* ScIrGaAl4 (space group P4/mmm): r²SCAN electronic DOS at the Fermi energy 0.25 per eV per atom
* ordered Hf0.5Ti1.5Zn (space group P4/mmm): r²SCAN R(450 nm) 50 %, R(550 nm) 55 %, R(633 nm) 56 %, R(650 nm) 56 %
* KPuO2(CO3) (space group P6_3/mmc): r²SCAN me* in the ab plane 6.7 m0
* YNiRhSi2 (space group I-4m2): HSE largest unsigned sphere-projected magnetic moment among nickel sites 0.60 μ_B
* K3ErSi3O8(OH)2 (space group Pnma): r²SCAN Bader partial charge averaged over K sites 0.87 e, Bader partial charge averaged over Er sites 2.28 e, Bader partial charge averaged over H sites 0.63 e, Bader partial charge averaged over Si sites 3.31 e, Bader partial charge averaged over O sites -1.61 e
* RbAlBr6 (space group P1): r2SCAN+rVV10 heat of formation -1.16 eV per atom
* K3GdGe3O8(OH)2 (space group Pnma): r²SCAN μ_0M_s 0.29 T
* Co3CuGa4 (space group P4/mmm): r²SCAN Co 3d PDOS at EF (states/eV/Co atom) 0.50, Cu 3d PDOS at EF (states/eV/Cu atom) 0.077, Ga 4s PDOS at EF (states/eV/Ga atom) 0.025, Ga 4p PDOS at EF (states/eV/Ga atom) 0.14
* Sr3ZrTi2O9 (space group C2/m): r²SCAN number of electrons in occupied 4d states per Zr atom 1.8, normalized first moment of the occupied Zr 4d projected density of states about the VBM -3.09 eV, number of electrons in occupied 3d states per Ti atom 2.0, normalized first moment of the occupied Ti 3d projected density of states about the VBM -3.07 eV, number of electrons in occupied 2p states per O atom 5.1, normalized first moment of the occupied O 2p projected density of states about the VBM -1.99 eV
* Y2Au3Al5 (space group Ibam): r²SCAN electric field gradient Vzz at Y 4.97 ×10²¹ V/m², electric field gradient asymmetry η at the yttrium nucleus 0.40
* α-As2Te3 (space group C2/m): r2SCAN+rVV10 number of electrons in occupied 4s states per As atom 1.9, normalized first moment of the occupied As 4s projected density of states about the VBM -10.64 eV, number of electrons in occupied 4p states per As atom 3.0, normalized first moment of the occupied As 4p projected density of states about the VBM -3.94 eV, number of electrons in occupied 5s states per Te atom 1.9, normalized first moment of the occupied Te 5s projected density of states about the VBM -11.00 eV
* PdSb2O6 (space group P4_2/mnm): HSE theoretical smallest valence-to-conduction band separation at the same k-point 1.20 eV
* La2CuSnS5 (space group Cmc21): r²SCAN shortest Cu–S bond length 2.28 Å, shortest Sn–S bond length 2.61 Å, shortest La–S bond length 2.89 Å
* CaPt5As (space group R-3): r²SCAN Ca 3d PDOS at EF (states/eV/Ca atom) 0.14, Pt 5d PDOS at EF (states/eV/Pt atom) 0.57, As 4s PDOS at EF (states/eV/As atom) 0.057, As 4p PDOS at EF (states/eV/As atom) 0.31
* PdAl4Si (space group I4_1/amd): r²SCAN elastic constant C11 134 GPa, elastic constant C12 87.7 GPa, elastic constant C13 80.0 GPa, elastic constant C33 155 GPa, elastic constant C44 65.0 GPa, elastic constant C66 67.4 GPa
* La3Cu3Au (space group Imm2): r²SCAN ρλ along the worst axis 23.1 ×10⁻¹⁶ Ω m², degree of transport spin polarisation -21 %